DFT results

Within PBEsol on HSE06 geometries, interstitial H (charge +1; 0.7 Å into the amorphous Al2O3 from the interface at the Ga face (0001) of Al0.25Ga0.75N; nearest its centre are H at 0.0 Å, H at 0.8 Å and O at 2.2 Å) in a stack of Al0.25Ga0.75N(0001)–Al2O3 interface structure (remark: atoms' shifts narrowly missed their lab check; one small model of the interface; the glass has partly ordered; a bond of the stack has broken) is found to have a defect-induced initial-state N 1s core-level shift for one atom 3.3 Å from the defect center of 0.35 eV, a defect-induced initial-state O 1s core-level shift for one atom 3.5 Å from the defect center of 0.23 eV and a defect-induced initial-state Al 2p core-level shift for one atom 3.5 Å from the defect center of 0.26 eV.